Calculated properties

According to DFT (PBEsol), the band of the antisymmetric Si-O stretch of OH bonded to Si (one mode per cell) at the reacting site after the step Si-O-H* + HfCl4 → Si-O-HfCl3* + HCl (earlier: SiCl4 binds at O-H and loses Cl as HCl, then H2O replaces the grafted group's Cl with OH, releasing HCl (three times)) on (101)-oriented alpha-cristobalite SiO2 with 4.9 Q3 Si-OH surface sites per nm² (1.6 nm² cell) (remark: not checked against measurements; the product may have lower forms) has an IIR per cell (E ⊥ surface) of 11 km/mol.